First-principles data

Within HSE06 on r2SCAN geometries, a Ga atom (bonded to 4 O; 3.61 Å from the defect) at an O vacancy (charge +2; the missing O was bonded to 1 In, 1 Ga and 2 Zn; nearest metals Ga at 2.2 Å, In at 2.4 Å, Zn at 2.7 Å, Zn at 2.9 Å and Ga at 3.3 Å) in amorphous InGaZnO₄ quenched at 270 K/ps (remark: such values missed their lab check; a learned potential made the glass) is found to have a quadrupole coupling C_Q of ⁷¹Ga of 7.7 MHz.